Q: What does r2SCAN give for TcGa7ZnAg7Te4S12 [#1]?
A: The modulus of rigidity is 18 GPa and the modulus of elasticity in tension is 48 GPa.

Q: What does r2SCAN give for erlichmanite (OsS2)?
A: The modulus of rigidity is 152 GPa and the modulus of elasticity in tension is 366 GPa.

Q: What does r2SCAN+rVV10 give for Zr9Sc4S24 [#164]?
A: The modulus of rigidity is 35 GPa and the modulus of elasticity in tension is 87 GPa.

Q: What does r2SCAN give for Al2C [#166]?
A: The modulus of rigidity is 78 GPa and the modulus of elasticity in tension is 195 GPa.

Task: estimate the r2SCAN+rVV10 result for In2BaSe4 [#62].
Answer: modulus of rigidity 25 GPa and modulus of elasticity in tension 67 GPa

Task: estimate the r2SCAN result for GaBiO3 [#36].
Answer: modulus of rigidity 53 GPa and modulus of elasticity in tension 135 GPa

Q: What does r2SCAN give for TiNbO7P [#4]?
A: The modulus of rigidity is 75 GPa and the modulus of elasticity in tension is 185 GPa.

Task: estimate the r2SCAN result for CsB4O6 [#167].
Answer: modulus of rigidity 26 GPa and modulus of elasticity in tension 66 GPa

Task: estimate the r2SCAN result for VFe3Co4 [R-3m].
Answer: modulus of rigidity 123 GPa and modulus of elasticity in tension 306 GPa

Task: estimate the r2SCAN+rVV10 result for NaMo3Se3 [P63/mmc].
Answer: modulus of rigidity 18 GPa and modulus of elasticity in tension 48 GPa

Task: estimate the r2SCAN+rVV10 result for Bi5Y9O5 [#85].
Answer: modulus of rigidity 42 GPa and modulus of elasticity in tension 108 GPa

Q: What does r2SCAN give for OsNdSi3 [#107]?
A: The modulus of rigidity is 69 GPa and the modulus of elasticity in tension is 175 GPa.

Task: estimate the r2SCAN+rVV10 result for W2Se3S [#194].
Answer: modulus of rigidity 39 GPa and modulus of elasticity in tension 93 GPa

Q: What does r2SCAN give for Al8Bi2O15 [#15]?
A: The modulus of rigidity is 110 GPa and the modulus of elasticity in tension is 274 GPa.

Q: What does r2SCAN give for Ta4Mn4La5Sr3O24 [#1]?
A: The modulus of rigidity is 63 GPa and the modulus of elasticity in tension is 165 GPa.

Task: estimate the r2SCAN result for Ac2TeSe2 [#122].
Answer: modulus of rigidity 24 GPa and modulus of elasticity in tension 61 GPa